Simulation summary

2×1-reconstructed Si(001), otherwise H-terminated, reaction SiH2Cl2(g) → SiH2Cl* + Cl* (dissociative adsorption; SiH2Cl goes to the P atom and Cl to the Si atom) at the two atoms of one dimer (bare Si and bare P), surface cell area 2.36 nm² by r2SCAN+rVV10 → TS distance between the Si and P atoms that become bonded 2.47 Å, TS distance between the Cl and Si atoms that become bonded 2.30 Å, TS bond length of the Si–Cl bond that is cleaved 2.39 Å, minimum possible magnitude of the imaginary frequency at the saddle point 143 1/cm
bare GaP(001)(2×4) mixed-dimer surface, reaction SiH4(g) → SiH3* + H* (dissociative adsorption; SiH3 goes to the P atom and H to the Ga atom) at the two atoms of one dimer (bare Ga and bare P), surface cell area 2.36 nm² by r2SCAN+rVV10 → TS distance between the Si and P atoms that become bonded 2.52 Å, TS distance between the H and Ga atoms that become bonded 1.70 Å, TS bond length of the Si–H bond that is cleaved 1.73 Å, minimum possible magnitude of the imaginary frequency at the saddle point 310 1/cm